When Rb2LaBiSe4 [P2/m] is calculated with vdW-DF3-opt1 (remark: doubtful), the electron effective mass m* is 0.33 mₑ.
When Mg2SnSiN4 [I-42m] (under 8 GPa) is calculated with r²SCAN+D3(BJ) (remark: without LO-TO splitting), the highest phonon wavenumber at q = 0 (without LO–TO splitting) is 839 1/cm.